DFT results

compound	space group	system	method	remark	result
copper (Cu)	Fm$\bar{3}$m, #225	ordered alloy with Ca on 1 of 16 Cu sites, neutral Cu$_{15}$Ca cell of space group Im-3m, uniaxial tension along [110], other stress components relaxed	DFT (PBEsol)	-	true tensile stress at 7.5% strain 3.28 GPa; true tensile stress at 10% strain 2.65 GPa
W5Si3	I4/mcm	W5Si3-type structure, in tension along [110], other stresses relaxed	RPBE	-	true tensile stress at 1% strain 3.57 GPa; true tensile stress at 2.5% strain 8.39 GPa; true tensile stress at 5% strain 14.9 GPa; true tensile stress at 7.5% strain 19.5 GPa; true tensile stress at 10% strain 22.6 GPa
indium phosphide (InP)	F$\bar{4}$3m, #216	ordered alloy with B on 1 of 8 In sites, In$_7$BP$_8$ (F$\bar{4}$3m), uncharged cell, stretched in the [111] direction with all other strains free to relax	r2SCAN meta-GGA	the structure may change to another form before the highest stress	true tensile stress at 20.3% strain 10.8 GPa; true tensile stress at 21.4% strain 10.8 GPa; true tensile stress at 22.8% strain 10.8 GPa; true tensile stress at 25.3% strain 9.99 GPa
TiN	Fm-3m	ordered alloy with Cl on 1 of 8 N sites, neutral Ti8N7Cl cell of symmetry Fm-3m, in tension along [100], other stresses relaxed	RPBE	-	true tensile stress at 1% strain 3.99 GPa; true tensile stress at 2.5% strain 9.03 GPa; true tensile stress at 5% strain 15.0 GPa; true tensile stress at 7.5% strain 18.4 GPa; true tensile stress at 10% strain 20.1 GPa; true tensile stress at 12.5% strain 21.0 GPa